First-principles data

When the third transition state in the aqueous cleavage of the Ta-O bond of TaO(OH)2-OTaO(OH)2 (a cluster model of Ta2O5) by HF2⁻ (2 further explicit waters, etchant at 1 mol/L, a path on which the metal first binds the new group; at this point: Ta-O breaks) is calculated with ωB97M-V/SMD//B3LYP-D4, the Ta-O Wiberg bond order (bond to the leaving group) is 0.03, the intrinsic atomic orbital charge on the central Ta is 2.00 e and the intrinsic atomic orbital charge on the leaving O is -0.79 e.